Simulation summary

| Crystal | Theory | Result |
|---|---|---|
| (20-23) GB in Ru (configuration 2) with interstitial S at site 1 | PET-MAD (a learned potential) | mean segregation energy ΔE_seg per point defect -1.52 eV; GB energy 0.839 J/m2; excess volume 0.483 Å |
| a-Ti0.50Si0.50/Si (contact sample 28, dopant: B_Si, plane 3, site 1, NN: 4 Si) | r2SCAN (unrelaxed) | impurity segregation energy from the bulk -0.749 eV; ΦBn shift 0.503 eV |
| a Σ9(114) grain boundary in Ir with its roomy atom taken out | PET-MAD (a learned potential) | mean segregation energy ΔE_seg per point defect -1.02 eV; GB energy 1.79 J/m2; excess volume 0.394 Å |
| Σ = 17 (223) boundary in rhodium | r2SCAN (on a learned potential's structure) | specific resistance 0.4112 fΩ m² |